Calculated properties

When LaCuAg2 (C2/c) is calculated with r²SCAN, the resistivity times mean free path along worst axis is 23.1 ×10⁻¹⁶ Ω m².
When TaRu2Zn (Fm-3m) is calculated with r²SCAN, the mean Bader charge (Ta) is 1.36 e, the mean Bader charge (Ru) is -0.82 e and the mean Bader charge (Zn) is 0.27 e.
We ran r2SCAN+rVV10 on KTlTcCl6 (P-31c) and found that its hole mass (in the ab plane) is 3.3 m_e and its hole mass (along c) is 2.7 m_e.
When CsCuICl6 (P1) is calculated with r2SCAN+rVV10 shifted to the HSE06 gap, the refractive index at long wavelengths is 1.95, the electronic permittivity is 3.82, the refractive index at 589 nm is 2.05, the birefringence at long wavelengths is 0.476, the birefringence at 589 nm is 0.575 and the Abbe number is 9.7.